the reaction Ir(MeCp)(cod)* → Ir(cod)* + (MeCp)* on Ir(111) precovered with 5.6 CO per nm² (1.61 nm² cell, cod: 1,5-cyclooctadiene) was studied in RPBE//rev-vdW-DF2 (remark: DFT didn't follow the whole path; the reactant is unbound in this method, so this means little), where its activation energy from the adsorbed reactant equals 1.91 eV.
Within LAK on r²SCAN geometries, an In atom (with a share of the trapped electrons; neighbours O at 2.13, 2.13, 2.28 and 2.31 Å; nearest metal In at 2.91 Å; 1.91 Å from the defect) at an O vacancy with one H 3.4 Å away (charge -1; as H on metal; the missing O was bonded to 2 In, 1 Ga and 1 Zn; the metals nearest to the vacant site are In at 1.9 Å, In at 1.9 Å, In at 2.5 Å, Zn at 2.5 Å and Ga at 3.3 Å) in amorphous multicomponent oxide with In, Ga and Zn cations in a mole ratio of 3:1:1 (remark: such values missed their lab check, which had only other elements; a learned potential made the glass; metals trap two of the electrons, and in HSE06 such forms are almost never as stable as charge +1) is found to have a C_Q(¹¹⁵In) of -329 MHz and a η (EFG) of 0.52.
Within ωB97X-D3(BJ), gaseous LaCl3(thf)⁺ (doublet, cation of: trichloro(tetrahydrofuran)lanthanum) is found to have a ZPVE of 3.332 eV.
Within DD-r²SCAN, a lithium-for-gallium substitution (Li_Ga) in cubic GaP (net spin 1 μB at charge -1 and 0 μB at charge -2) is found to have a (-/2-) defect level above the top of the valence band of 0.50 eV and a (-/2-) defect level below the bottom of the conduction band of 1.86 eV.